Simulation summary

Crystal & Case & Functional & Remark & Segregation energy from its most stable site in bulk Cu (negative if bound) [eV] \\
\hline
O solute at an interstitial site of the Σ27 (1 -4 1)/(-11 -4 5) asymmetric boundary in fcc Cu, 35.4° & site ranked 3 of 91 from the most stable by a learned potential, 1.23 solute atoms per nm² & RPBE & not checked against measurements & -1.25 \\